Calculated properties

Crystal & Space group & System & Method & Remark & Result & observed \\
\hline
ordered Sn₀.₂₅Si₀.₇₅C & No. 160 & - & GGA-PBE & - & E_f 0.12 eV atom⁻¹ & - \\
HfZr4TiN6 & Cm & O substituting for N (site 3 of 6), 1 in 18 & GGA-PBE & - & DOS within ~0.4 eV of EF 0.312 states/eV per atom & - \\
Cu₃N & No. 221 & neutral missing nitrogen atom (v_N), 32-atom host supercell & GGA-PBE & - & theoretical widest band gap in the vicinity of the Fermi level 0.322 eV; theoretical highest occupied to lowest unoccupied eigenvalue gap 0.000 eV & undoped Cu3N (anti-ReO3, Pm-3m): optical gap 1.92 eV (UV-vis absorption) \\
BaSrTi₂O₆ & No. 38 & neutral missing oxygen atom (v_O) (site 2 of 4), 30-atom simulation cell, with respect to the elemental phases & GGA-PBE & - & formation enthalpy 5.36 eV & - \\
(1 0 0) LuNaSSe surface & No. 109 & 11.2-Å-thick slab & GGA-PBE & - & electron affinity 2.83 eV & - \\
GeSb₂Se₂Te₂ & No. 160 & neutral antimony antisite on the selenium site (Sb_Se) (next to 3 Ge), 28-atom host supercell & DFT-LDA & - & theoretical highest occupied to lowest unoccupied eigenvalue gap 0.000 eV & - \\
RuCoGeSi & - & slab model of the (100) surface, roughly 14 angstroms thick, using the ordered phase's crystallographic axes, outermost germanium atoms replaced by palladium & GGA-PBE & - & WF 4.39 eV & - \\
WMo₂S₃Se₃ & No. 8 & two-dimensional structure, 2-layer & HSE06@PBE & - & theoretical energy gap 1.68 eV & - \\
(1 0 0) Si₂CGe surface & No. 31 & 8.4-Å-thick slab & GGA-PBE & - & electron affinity 4.54 eV & - \\
NaLiTa₂O₆ & No. 146 & zirconium replacing tantalum (Zr_Ta) (site 1 of 2), substituted fraction x = 1/8 & GGA-PBEsol & - & theoretical widest band gap in the vicinity of the Fermi level 3.147 eV; theoretical highest occupied to lowest unoccupied eigenvalue gap 0.000 eV & - \\
W₃S₄Se₂ & No. 8 & two-dimensional structure, 2-layer & PBE+D3(BJ) & doubtful & electron affinity 3.40 eV & - \\
(112̄0) GeSiCSn surface & No. 156 & 5.6-Å-thick slab & GGA-PBE & - & DOS within ~0.2 eV of EF 0.353 states/eV per atom & - \\
ZrNCl & - & selenium replacing chlorine (Se_Cl) in a sheet, substituted fraction x = 1/8 & GGA-PBEsol & doubtful & WF 6.52 eV & - \\
(1 1 1) Ge surface & - & 9.9 Å film with H-terminated surfaces & GGA-PBEsol & - & surface energy referenced to the bulk and molecular H₂ 0.311 J/m^2 & - \\
In₂PO₅ & No. 2 & - & MACE-MPA-0 (machine-learned potential) & - & bulk modulus B0 87 GPa & - \\
CoFe & - & slab model of the (010) surface, ~8 Å thick ({110} of the parent cubic lattice) & optB86b-vdW & - & DOS within ~0.2 eV of EF 1.018 states/eV per atom; spin polarization near EF -68.69 %; max. atomic spin moment ms 2.768 Bohr magnetons & - \\
YNiSb & No. 216 & - & r²SCAN & - & theoretical energy gap 0.39 eV & - \\
(1 0 0) K₂PdAs₂ surface & No. 63 & 6.6-Å-thick slab & r²SCAN & - & electron affinity 1.01 eV & - \\
SrSnP & - & slab model of the (001) surface, roughly 9 angstroms thick, using the ordered phase's crystallographic axes, outermost tin atoms replaced by silicon & HSEsol & doubtful: this k-mesh is coarse for a metal & WF 4.82 eV & - \\
(101̄0) Zr₃Te₂S surface & No. 155 & 3.7-Å-thick slab & SevenNet-l3i5 (machine-learned potential) & - & E_surf 0.75 J/m^2 & - \\
HfWN₂ & No. 187 & - & r²SCAN & - & lattice parameter a 2.945 Å; cell parameter along the c axis 5.763 Å; mass per unit volume 14.97 g/cm^3; mean nearest-neighbor separation 2.186 Å; average distance from W to its 6 nearest neighbors 2.141 Å & - \\
(0 1 0) ordered Ge₀.₂₅Si₀.₇₅ surface & No. 44 & 19.2 Å film with H-terminated surfaces & rev-vdW-DF2 & - & electron affinity 3.79 eV & - \\
ordered W₀.₇₅Mo₀.₂₅Te₂ & No. 187 & - & HSE06@PBE & - & theoretical widest band gap in the vicinity of the Fermi level 1.128 eV; theoretical highest occupied to lowest unoccupied eigenvalue gap 1.128 eV & - \\
(0 1 0) TaWMo₂ surface & No. 35 & 4.6-Å-thick slab & GGA-PBE & - & WF 4.54 eV & - \\